Formula; Method; Remark; Surface coverage of O atoms [ML]
oxygen on the Pt(111)-supported Pd monolayer following 3 L O2 exposure at 350 K; kinetic Monte Carlo on the mean of r2SCAN and BEEF-vdW; a saddle wasn't confirmed; 0.00
O on Mo(110) exposed to 30 L O2 at 450 K; kinetic Monte Carlo on r2SCAN (VASP); -; 0.47
oxygen on the Ru(0001)-supported Pt monolayer following 30 L O2 exposure at 400 K; kinetic Monte Carlo on the mean of r2SCAN and BEEF-vdW; -; 0.00
oxygen on a monolayer of Ru on Re(0001), after 1.5 L of O2 at 200 K; kinetic Monte Carlo on the mean of r2SCAN and BEEF-vdW; a saddle wasn't confirmed; 0.37
O on Ti(0001) exposed to 100 L O2 at 350 K; kinetic Monte Carlo on the mean of r2SCAN and BEEF-vdW; a bulk oxide is more stable; 0.99
O/Pt(111) (ε = +2%, 1000 L O2 dosed at 250 K); kinetic Monte Carlo on r2SCAN (VASP); -; 0.24
O on V(110) exposed to 1000 L O2 at 250 K; kinetic Monte Carlo on PET-MAD (a learned potential); -; 0.93
oxygen on a monolayer of Rh on Ru(0001), after 30 L of O2 at 200 K; kinetic Monte Carlo on the mean of r2SCAN and BEEF-vdW; -; 0.35
oxygen on the Ir(111)-supported Rh monolayer following 300 L O2 exposure at 600 K; kinetic Monte Carlo on the mean of r2SCAN and BEEF-vdW; -; 0.56
oxygen on a monolayer of Rh on Pt(111), after 3 L of O2 at 350 K; kinetic Monte Carlo on the mean of r2SCAN and BEEF-vdW; -; 0.29
oxygen on Ru(0001), after 1000 L of O2 at 224 K; kinetic Monte Carlo on BEEF-vdW (VASP); -; 0.79
O on Co(0001) exposed to 100 L O2 at 250 K; kinetic Monte Carlo on BEEF-vdW (Quantum ESPRESSO); -; 0.33